DFT results

crystal & symmetry & system & functional & remark & valence band maximum below the vacuum level [eV] & lab value \\
\hline
Bi$_2$InSbS$_2$Te$_4$ & - & neutral bismuth on the tellurium site (Bi$_{\mathrm{Te}}$) (site 4 of 4) in a sheet, 20-atom supercell & r2SCAN & doubtful & 5.15 & - \\
ordered Sr$_{0.5}$Ca$_{0.5}$H$_2$(100) surface & Pmn2$_1$ & 5.6 Å slab & optB88-vdW & - & 4.46 & - \\
wurtzite InP(10-10) surface & - & 14.6 Å slab & revPBE & - & 5.08 & InP (phase not stated): ionisation energy 5.69 eV (photothreshold) \\
FePTe$_3$ & R-3 & sheet, 1L nanosheet & rev-vdW-DF2 & - & 4.93 & - \\
ZrNF(110) surface & F-43m & 7.3 Å slab & PBE & - & 5.21 & - \\
CrI$_2$Cl & - & sheet & WC & - & 5.88 & - \\
ordered Mg$_{0.75}$Zn$_{0.25}$O(110) surface & P4/mmm & 8.5 Å slab & HSEsol & - & 5.81 & - \\
ordered LiTa$_{0.5}$Nb$_{0.5}$O$_3$(11-20) surface & R-3 & 7.7 Å slab & PBE0@PBE & - & 8.49 & - \\
RbF(001) surface & Fm-3m & 13.7 Å slab & HSE06@PBE & - & 7.44 & - \\
pyrite-type ZnSe$_2$(110) surface & - & 9.0 Å slab & LDA & - & 5.44 & - \\
ordered AlP$_{0.25}$As$_{0.5}$Sb$_{0.25}$(11-20) surface & P3m1 & 10.2 Å slab & PBE0@PBE & - & 5.66 & - \\
beta-InSe & - & sheet, 1L nanosheet & LDA & - & 6.20 & - \\
zinc-blende CdSe(110) surface & F-43m & 8.8 Å slab & revPBE & - & 5.65 & CdSe (phase not stated): ionisation energy 6.62 eV (single crystal, (110) face, 1x1 surface) \\
ordered Ba$_{0.5}$Sr$_{0.5}$O & - & (11-20) film, approximately 8 Å thick, {110} in cubic notation & r2SCAN & - & 3.02 & - \\
BeSnP2 & I-42d & (110) surface, 7.6 Å film & PBE & - & 5.15 & - \\
ordered HfSe$_{1.5}$S$_{0.5}$ & - & sheet & r2SCAN+rVV10 & - & 6.05 & - \\
orthorhombic Bi$_2$Se$_3$(100) surface & - & 11.7 Å slab & PBE & - & 5.37 & - \\
InGa$_2$SbAs$_2$(11-20) surface & P3m1 & 10.7 Å slab & r2SCAN & - & 5.01 & - \\
wurtzite AlN(11-20) surface & P6$_3$mc & 4.7 Å slab & HSE06@PBE & - & 6.25 & AlN (P63mc): ionisation energy 9.5 eV (air-exposed epitaxial film, unchanged after sputter and anneal, synchrotron ARUPS) \\
HfSSe & Cm & sheet, 1L nanosheet & rev-vdW-DF2 & - & 5.91 & - \\
ordered Bi$_2$Se$_{1.5}$Te$_{1.5}$ & P2/m & sheet, 2 ML & HSE06 & - & 5.54 & - \\
Pt$_3$Te$_2$SSe$_3$ & - & sheet & HSE06 & doubtful & 5.60 & - \\
ordered GeS$_{0.2}$Te$_{0.8}$(010) surface & Cm & 8.3 Å slab & LDA & - & 5.04 & - \\
GaS & P6$_3$mc & sheet, 3 ML & r2SCAN+D3(BJ) & - & 6.06 & GaS (P63/mmc): ionisation energy 6.5 eV \\